| formula | case | functional | remark | segregation energy from an interstitial site in bulk Cu (negative if bound) (most stable site) [eV] |
|---|---|---|---|---|
| O at the fcc Cu Σ13 (320)[001] symmetric tilt boundary | one solute atom per 0.69 nm² | RPBE | the same calculation in r2SCAN missed its lab check | -0.95 |
| O at the Cu(001)/TiN(001) coincidence interface | one solute atom per 0.83 nm², matched at 13:9 surface cells, rotated by 33.7°, TiN strained by 1.5% and 1.5% | RPBE | not checked against measurements; an idealized interface, with no sites tried inside the TiN | -1.96 |
| O at the Ta-terminated Cu(111)/B1-TaN(111) coincidence interface | one solute atom per 0.72 nm², matched at 13:9 surface cells, rotated by 13.9°, TaN strained by -2.3% and -2.3% | RPBE | not checked against measurements; an idealized interface, with no sites tried inside the TaN; the partner has distorted | -2.88 |